First-principles data

r2SCAN meta-GGA gives barium nickel technetium oxide (Ba2NiTcO6) in P63mc, No. 186 a total magnetic moment per atom of 0.30 μB/atom. r2SCAN meta-GGA predicts that calcium actinium fluoride (CaAcF5) in P4/mmm, No. 123 has a total magnetic moment per atom of 0.00 μB/atom.